Zr6CoSn2 in P-62m, neutral Sn vacancy, 27-atom cell by DFT (PBEsol) → density of states within about 0.4 eV of the Fermi level 1.065 states/eV per atom
Mn₂AgSnSe₄ in #121, In-for-Sn substitution (In_Sn), 1 out of 4 by DFT (PBEsol) → density of states within about 0.4 eV of the Fermi level 0.247 states/eV per atom, net spin moment of the cell 0.000 μB, largest spin moment on one atom 3.918 μB
La₃InO₃ in #12, neutral O self-interstitial (Oᵢ), 28 atoms per supercell by DFT (PBEsol) (remark: doubtful: it relaxed to a cell whose proportions differ from the given one's by over 8%) → density of states within about 0.4 eV of the Fermi level 0.382 states/eV per atom
TiV₄Mo in #65 by DFT-LDA → density of states within about 0.4 eV of the Fermi level 1.357 states/eV per atom